Computed values

## interstitial H in amorphous In-Hf oxide (In:Hf = 5:1)
r2SCAN meta-GGA results
remark: a learned potential made the glass; not checked against measurements; the RPA puts such levels lower in energy
sample-to-sample spread (1σ) in the +1/-1 transition level, with each charge at its most stable site and only the hydride form at charge -1: 0.11 eV

## In2O3 (amorphous), reaction In-O + HBr → In-Br + H-O of one molecule with one In-O bond, one bond selected for low TS and product energies, r = 2.07 Å, CN(attacked In) = 5 O, CN(leaving O) = 3 In, angles to the bond at the leaving atom 93° and 115°
PBE0-D3(BJ) on r²SCAN+rVV10 geometries results
remark: a learned potential made the glass
calculated E_g(Γ) before the molecule arrives: 2.91 eV

## threefold-coordinated C atom with one dangling bond and three Si neighbours, near the interface between SiO2 and the polar (0001) and (000-1) faces of 4H-SiC (model no. 4), 0.7 Å into the 4H-SiC from interface 2, the C face, (000-1), of 4H-SiC against SiO2, total charge 0, reaction: C• + H2 → C-H + H
LC-ωPBE + transition-state theory with a kT/h prefactor results
remark: one path at one site in one model; the same calculation in HSE06 missed its lab check
log10(k_f/s⁻¹) with zero-point energy correction at 125 °C: 8.2
log10(k_f/s⁻¹) with zero-point energy correction at 400 °C: 10.3
base-10 logarithm of the reverse rate constant (s⁻¹) including zero-point energy at 125 °C: 7.4
base-10 logarithm of the reverse rate constant (s⁻¹) including zero-point energy at 400 °C: 9.9

## RhSi (space group Pnma), randomly placed interstitial O atoms, 12.0 per 100 lattice sites
r²SCAN on PBEsol geometries results
remark: a cell changed shape, which a film might not allow
approximate relative contribution of silicon to the PDOS at E_F: 11 %
approximate relative contribution of rhodium to the PDOS at E_F: 85 %
approximate relative contribution of oxygen to the PDOS at E_F: 4 %

## a shorted capacitor of polar (Pca21) Hf0.5Zr0.5O2 (001) between Ti-ended TiN(111) electrodes, 8 cation planes thick, ordered alloy, rock-salt TiN strained to fit the film, abrupt single-domain model, polarization counted from cubic fluorite, with Nb in place of all the outermost cations and 1/2 O added for each outermost cation at its top interface, polarized toward the top interface, at the interface that the polarization points away from
r²SCAN+rVV10 results
remark: not checked against measurements
areal density of Hf(film)–Ti(electrode) contacts: 13.9 per nm²
smallest interatomic separation between film-side Hf and electrode-side Ti: 2.94 Å
average Hf(film)–Ti(electrode) contact distance: 3.47 Å

## second transition state in the aqueous cleavage of the Ti-N bond of TiF3-NHTi(OH)3 (a cluster model of the oxidised surface of a nitride of Ti) by HF2⁻, 3 further explicit waters, etchant at 1 mol/L, a path on which the metal first binds the new group; at this point: Ti-N breaks
B3LYP-D4/C-PCM results
interatomic distance r(Ti-N) for the bond to the departing group: 3.128 Å
magnitude of the imaginary frequency ν‡: 62 1/cm

## BN (space group F-43m), Fe on B's site, net spin 4 μB at charge +1 and 5 μB at charge 0, in a metastable form at charge +1
r2SCAN meta-GGA results
remark: a lower electronic state was found; from an extrapolated curve; such barriers missed their lab check, and real ones can be far lower
classical h⁺ capture barrier (CCD curve crossing, q_initial = 0): 0.00 eV

## amorphous In-Zn-O with In:Zn = 2:1, In atom (bonded to 4 O at 2.03 to 2.09 Å), undefected host, quenched structure no. 8
r2SCAN meta-GGA results
remark: such values missed their lab check, which had only other elements; a learned potential made the glass
¹¹⁵In NMR quadrupolar coupling parameter C_Q: 241 MHz
quadrupolar asymmetry parameter η_Q: 0.82

## N diffusion in Mo toward the stepped (321) surface, least strongly bound atom of the N adlayer (10.8 nm⁻², 6 per cell), from its lowest-energy site within 2.15 Å below the surface to its lowest-energy adsorption site, other adatoms remaining on the surface
rev-vdW-DF2 results
remark: not checked against measurements; metastable, as a structure with another adatom moved lies lower; a whole plane shifted sideways, so it may depend on the slab's size
ZPE-uncorrected overall barrier: 1.32 eV
ZPE correction to the activation energy: -0.03 eV
pre-exponential factor k_0 of the rate coefficient at 300 °C: 8.9e+12 s⁻¹

## amorphous In-Ga-Zn-O (In:Ga:Zn = 2:1:3), O atom (bonded to 3 In and 1 Zn; 3.11 Å from the defect) at an O vacancy (charge +2; the missing O was bonded to 2 In and 1 Zn; nearest metals Zn at 2.1 Å, In at 2.4 Å, In at 2.8 Å, Zn at 3.1 Å and Zn at 3.1 Å)
r2SCAN meta-GGA results
remark: such values missed their lab check; a learned potential made the glass; includes a lasting rearrangement of the glass
NQCC C_Q for ¹⁷O: 2.10 MHz
quadrupolar asymmetry parameter η_Q: 0.26

## initially bare Ta(110), after adsorbing 3.3 O per nm², 0.92 nm² cell
r²SCAN+rVV10 results
back bonds broken per computational cell: 0

## C_O in a stack of (010)-oriented m-HfO2 between (001)-oriented TiN electrodes with an O excess of 7.5 nm⁻², 9.9 angstrom from the electrode's outer atomic plane at interface no. 1, inside monoclinic HfO2, bonding partners 3 Hf, 9.4×10¹³ per square centimetre
LAK results
remark: one site in one model; not checked against measurements
defect formation energy at the Fermi energy of the electrode relative to graphite and O2 molecules: 9.41 eV